{"compound": "AgBSe₂", "system": "Ge_B in a sheet, 1 out of 8", "method": "DFT-HSE06", "remark": "doubtful", "ionization potential (IP) [eV]": 5.56}
{"compound": "FeZn", "space_group": "P4/mmm", "system": "(110) surface, 8.9 Å film", "method": "DFT-PBEsol", "work function [eV]": 4.42}
{"compound": "Pd₅Te₂", "space_group": "No. 12", "system": "(100) surface plane, t_film = 12.4 Å", "method": "DFT-PBEsol", "remark": "doubtful: the cells may differ in a second way, such as a distortion that only some of them made, so their differences needn't come from the stated change", "DOS within ~0.2 eV of EF [states/eV per atom]": 0.629}
{"compound": "Co₂BiO₆", "space_group": "No. 162", "system": "(112̄0) surface plane, t_film = 7.3 Å", "method": "DFT (LDA)", "DOS within ~0.2 eV of EF [states/eV per atom]": 0.610, "spin polarization around the Fermi energy [%]": 4.64, "largest local spin magnetic moment μ_spin [Bohr magnetons]": 1.744}
{"compound": "MgGa12", "space_group": "Im-3", "system": "(001) surface, 3.9 Å film", "method": "DFT-r2SCAN", "remark": "doubtful", "DOS within ~0.2 eV of EF [states/eV per atom]": 0.418}
{"compound": "L12 TiIr₃", "system": "La_Ti, 1 out of 8", "method": "DFT-r2SCAN", "ΔE_sub [eV]": 3.23}
{"compound": "Na₂Li₂SrP₂", "space_group": "No. 166", "system": "(112̄0) surface plane, t_film = 4.4 Å", "method": "HSE12s", "remark": "doubtful: it includes the strain energy of another functional's geometry", "surface energy [J/m2]": 0.57}
{"compound": "La₂Ir", "space_group": "No. 164", "system": "(101̄0) surface plane, t_film = 10.9 Å", "method": "DFT-HSE06", "calculated energy gap [eV]": 0.00}
{"compound": "ordered Mg₀.₂Cd₀.₈S₀.₄Se₀.₆", "space_group": "No. 8", "system": "In_Cd (site 2 of 4), 1 out of 12", "method": "PET-OMAD-S (machine-learned potential)", "ΔE_sub [eV]": 0.50}
{"compound": "CsCo2S2", "space_group": "I4/mmm", "method": "MVS", "calculated energy gap [eV]": 0.00}
{"compound": "WPtAu", "space_group": "No. 129", "system": "(100) surface plane, t_film = 4.2 Å", "method": "DFT-HSE06", "calculated energy gap [eV]": 0.00}
{"compound": "Sr₂Pt₃Sn", "space_group": "No. 166", "system": "Hᵢ⁰, calculated in a cell of 24 atoms", "method": "DFT (LDA)", "DOS within ~0.4 eV of EF [states/eV per atom]": 0.434}